Q: What does WC give for a (010) thin film of Cs2Se (cesium selenide) (about 10 Å thick, with thallium in place of the outermost cesium)?
A: The calculated band gap is 1.93 eV.

Task: estimate the N12 result for InGa4N2As3 (#160) (remark: doubtful: it includes the strain energy of another functional's geometry).
Answer: formation energy 0.06 eV/atom